We ran r2SCAN on an O atom (bonded to 2 In and 2 Ga; to 2 In and 1 Ga without the defect; 3.32 Å from the defect) at an O vacancy holding one H (charge -1; as H on metal; the missing O was bonded to 1 In and 2 Ga; nearest metals Ga at 1.6 Å, In at 1.6 Å, Ga at 2.2 Å, In at 3.1 Å and Ga at 3.6 Å) in amorphous InGaZnO4 (cooled at 3 K/ps) (remark: such values missed their lab check; a learned potential made the glass; metals trap two of the electrons, and in HSE06 such forms are almost never as stable as charge +1) and found that its ¹⁷O quadrupole coupling constant (C_Q) is -2.80 MHz and its asymmetry parameter η of the electric field gradient tensor is 0.43. We ran LAK on r²SCAN geometries on an O atom (bonded to 2 In and 1 Ga at 1.91 to 2.19 Å) in non-crystalline In–Ga–Zn oxide with [In]:[Ga]:[Zn] = 4:2:3 (quenched, defect-free, sample ID 6) (remark: such values missed their lab check; a learned potential made the glass) and found that its ¹⁷O quadrupole coupling constant (C_Q) is 4.26 MHz. We ran r²SCAN with semicore states on an O atom (bonded to 1 In, 1 Ga and 1 Zn at 1.80 to 2.12 Å) in amorphous In-Ga-Zn oxide (In:Ga:Zn = 3:1:2) (defect-free, quenched sample 7) (remark: such values missed their lab check; a learned potential made the glass) and found that its ¹⁷O quadrupole coupling constant (C_Q) is 5.04 MHz. When an O atom (bonded to 3 In and 1 Zn at 2.03 to 2.27 Å) in non-crystalline In–Ga–Zn oxide with [In]:[Ga]:[Zn] = 2:1:1 (quenched, defect-free, sample ID 6) is calculated with LAK on r²SCAN geometries (remark: such values missed their lab check; a learned potential made the glass), the ¹⁷O quadrupole coupling constant (C_Q) is -3.23 MHz. We ran HSE06 on r²SCAN geometries on an O atom (bonded to 2 In and 1 Zn; to 2 In and 2 Zn without the defect; 3.39 Å from the defect) at an O vacancy holding one H (charge -1; as H on metal; the missing O was bonded to 2 In and 1 Zn; nearest metals In at 1.9 Å, Zn at 2.1 Å, In at 2.2 Å, In at 3.2 Å and Zn at 3.6 Å) in amorphous In-Zn mixed oxide with a molar In-to-Zn ratio of 1:1 (remark: such values missed their lab check; a learned potential made the glass; the structure isn't a minimum in HSE06; it may ionize in a larger cell; metals trap two of the electrons, and in HSE06 such forms are almost never as stable as charge +1) and found that its ¹⁷O quadrupole coupling constant (C_Q) is -2.12 MHz. We ran LAK on r²SCAN geometries on an O atom (bonded to 2 In and 2 Zn; 2.83 Å from the defect) at an O vacancy holding two H (charge +2; as one H on metal and a hydroxyl; the missing O was bonded to 3 In and 1 Ga; nearest metals Ga at 1.8 Å, In at 2.3 Å, In at 2.3 Å, In at 2.3 Å and In at 3.5 Å) in non-crystalline In–Ga–Zn oxide with [In]:[Ga]:[Zn] = 5:1:3 (remark: such values missed their lab check; a learned potential made the glass) and found that its ¹⁷O quadrupole coupling constant (C_Q) is 2.43 MHz. When an O atom (neighbours Ga at 1.81 Å (which has 4 O), Zn at 1.97 Å (4 O), Zn at 2.00 Å (4 O); 2.54 Å from the defect) at interstitial H (charge -1; as H on metal; nearest metals Ga at 1.5 Å, Zn at 2.2 Å, Zn at 2.3 Å, Zn at 2.9 Å and Zn at 3.4 Å) in amorphous Ga-Zn mixed oxide with a molar Ga-to-Zn ratio of 1:2 is calculated with HSE06 on r²SCAN geometries (remark: such values missed their lab check; a learned potential made the glass; usually not the lowest form at this charge), the ¹⁷O quadrupole coupling constant (C_Q) is -4.24 MHz and the asymmetry parameter η of the electric field gradient tensor is 0.75. We ran LAK on r²SCAN geometries on an O atom (bonded to 3 Ga; 3.10 Å from the defect) at an O vacancy (charge 0; the missing O was bonded to 3 Ga; nearest metals Ga at 1.5 Å, Ga at 1.6 Å, Ga at 2.2 Å, Ga at 3.4 Å and Ga at 3.5 Å) in amorphous Ga2O3 (remark: such values missed their lab check; a learned potential made the glass) and found that its ¹⁷O quadrupole coupling constant (C_Q) is 5.37 MHz. We ran HSE06 on r²SCAN geometries on an O atom (bonded to 2 In and 2 Ga at 1.85 to 2.35 Å) in amorphous In-Ga oxide (In:Ga = 1:1) (defect-free, quenched sample 2) (remark: such values missed their lab check; a learned potential made the glass) and found that its ¹⁷O quadrupole coupling constant (C_Q) is -2.12 MHz. We ran r2SCAN on an O atom (bonded to 2 In and 2 Zn; 2.77 Å from the defect) at interstitial H (charge +1; as a hydroxyl; nearest metals Zn at 2.5 Å, Zn at 2.7 Å, Ga at 2.8 Å, In at 2.8 Å and In at 2.9 Å) in non-crystalline In–Ga–Zn oxide with [In]:[Ga]:[Zn] = 2:2:1 (remark: such values missed their lab check; a learned potential made the glass) and found that its ¹⁷O quadrupole coupling constant (C_Q) is 2.12 MHz and its asymmetry parameter η of the electric field gradient tensor is 0.79. When an O atom (bonded to 1 In and 3 Zn at 1.91 to 2.22 Å) in non-crystalline In–Ga–Zn oxide with [In]:[Ga]:[Zn] = 1:3:6 (quenched, defect-free, sample ID 1) is calculated with HSE06 on r²SCAN geometries (remark: such values missed their lab check; a learned potential made the glass), the ¹⁷O quadrupole coupling constant (C_Q) is -3.66 MHz. We ran HSE06 on r²SCAN geometries on an O atom (bonded to 1 In, 1 Ga and 2 Zn; 2.59 Å from the defect) at an O vacancy holding one H (charge +1; as H on metal; the missing O was bonded to 1 In and 2 Ga; nearest metals Ga at 1.9 Å, Ga at 1.9 Å, In at 2.7 Å, Zn at 3.4 Å and In at 3.5 Å) in non-crystalline In–Ga–Zn oxide with [In]:[Ga]:[Zn] = 1:3:2 (remark: such values missed their lab check; a learned potential made the glass) and found that its ¹⁷O quadrupole coupling constant (C_Q) is 2.50 MHz. We ran r2SCAN on an O atom (bonded to 1 In and 3 Zn; 3.68 Å from the defect) at interstitial H (charge -1; as a hydroxyl; nearest metals In at 2.5 Å, In at 2.6 Å, Zn at 2.6 Å, Zn at 2.7 Å and In at 2.9 Å) in amorphous In-Ga-Zn oxide (In:Ga:Zn = 5:1:6) (remark: such values missed their lab check; a learned potential made the glass; it may ionize in a larger cell; metals trap two of the electrons, and in HSE06 such forms are almost never as stable as charge +1; includes a lasting rearrangement of the glass; the sign means little, as η is near 1) and found that its ¹⁷O quadrupole coupling constant (C_Q) is 3.21 MHz and its asymmetry parameter η of the electric field gradient tensor is 0.95. When an O atom (bonded to 3 In; 3.34 Å from the defect) at an O vacancy (charge +2; the missing O was bonded to 3 In; nearest metals In at 2.2 Å, In at 2.6 Å, In at 2.7 Å, In at 3.4 Å and In at 3.7 Å) in In₂O₃ in the amorphous phase is calculated with LAK on r²SCAN geometries (remark: such values missed their lab check; a learned potential made the glass; includes a lasting rearrangement of the glass), the ¹⁷O quadrupole coupling constant (C_Q) is 4.12 MHz. When an O atom (bonded to 2 In and 1 Ga; 3.77 Å from the defect) at an O vacancy (charge +2; the missing O was bonded to 1 In and 2 Ga; nearest metals Ga at 1.7 Å, Ga at 1.9 Å, In at 2.2 Å, In at 3.2 Å and Ga at 3.5 Å) in amorphous In-Ga mixed oxide with a molar In-to-Ga ratio of 1:2 is calculated with LAK on r²SCAN geometries (remark: such values missed their lab check; a learned potential made the glass; the sign means little, as η is near 1), the ¹⁷O quadrupole coupling constant (C_Q) is -3.88 MHz. When an O atom (bonded to 3 Ga; 3.80 Å from the defect) at interstitial H (charge -1; as H on metal; nearest metals Ga at 1.7 Å, Ga at 1.8 Å, Ga at 2.3 Å, Ga at 2.8 Å and In at 3.3 Å) in amorphous In-Ga mixed oxide with a molar In-to-Ga ratio of 1:5 is calculated with HSE06 on r²SCAN geometries (remark: such values missed their lab check; a learned potential made the glass; usually not the lowest form at this charge), the ¹⁷O quadrupole coupling constant (C_Q) is 5.62 MHz.